## Ti6FeCo3Zn2 (space group No. 107)
PBEsol results
formation energy: -0.34 eV per atom

## IrNi2CuAl4 (space group Pmm2)
r2SCAN results
formation energy: -0.66 eV per atom

## CSi3 (space group No. 59)
MACE-MPA-0 (machine-learned potential) results
remark: doubtful: it relaxed to a cell whose proportions differ from the given one's by over 8%
formation energy: 0.15 eV per atom

## Y4InGaO (space group No. 6)
SevenNet-l3i5 (machine-learned potential) results
formation energy: -1.14 eV per atom

## Zr2Mo2C3 (space group No. 160)
PET-OMAD-S (machine-learned potential) results
formation energy: -0.44 eV per atom

## RaPo (space group No. 225)
PET-MAD-S 1.6 (machine-learned potential) results
formation energy: -1.80 eV per atom

## Nb5Mn4Ru (space group No. 123)
HSE06 results
remark: doubtful: it includes the strain energy of another functional's geometry
formation energy: 0.33 eV per atom

## Zr4Ag (space group I4/mmm)
MS-PBEl results
remark: doubtful: it includes the strain energy of another functional's geometry
formation energy: -0.07 eV per atom

## Ag2In2SO3 (space group No. 6)
SevenNet-l3i5 (machine-learned potential) results
remark: doubtful: the cell's symmetry or starting geometry may have kept it from a lower structure
formation energy: -0.82 eV per atom

## Nb2ReWSe8 (space group No. 8)
LDA results
remark: doubtful: it includes the strain energy of another functional's geometry
formation energy: -0.73 eV per atom

## Ca3EuP2Br2 (space group No. 6)
PBEsol results
formation energy: -1.64 eV per atom

## ScZrRuCo (space group No. 99)
PBEsol results
formation energy: -0.50 eV per atom

## Y2ScWHf3N8 (space group C2/m)
MACE-MPA-0 (machine-learned potential) results
formation energy: -1.56 eV per atom

## LiMgLa2Au4Zn4 (space group C2/m)
vdW-DF3-opt1 results
formation energy: -0.57 eV per atom

## Ti5Ru4Al (space group No. 123)
vdW-DF3-opt2 results
remark: doubtful: it includes the strain energy of another functional's geometry
formation energy: -0.67 eV per atom

## ordered PtSe0.5S1.5 (space group No. 164)
rev-vdW-DF2 results
formation energy: -0.45 eV per atom